We ran rev-vdW-DF2//r2SCAN+rVV10 on SiF4 on α-cristobalite SiO2(101) with 2.4 trimethylsiloxy and 2.4 OH groups per nm² (coverage 0.61 per nm², reacted: split into SiCH3F3 (with CH3 from the surface, unbound) and F (on Si), 1 Si-F bond opened) (remark: not checked against measurements; one of several forms of this termination; other products may be lower) and found that its reactive adsorption energy from the gas (negative if exothermic) is -0.93 eV.
We ran RPBE-D3//r2SCAN+rVV10 on COS adsorbed on Si(100)-(2×1), with one H on each dimer atom (coverage 0.85 per nm², reacted: its S on 1 Si, its C on 1 Si, inserted into a surface bond, and in the surface 1 Si-Si bond opened) (remark: not checked against measurements; other products may be lower) and found that its reactive adsorption energy from the gas (negative if exothermic) is -0.21 eV.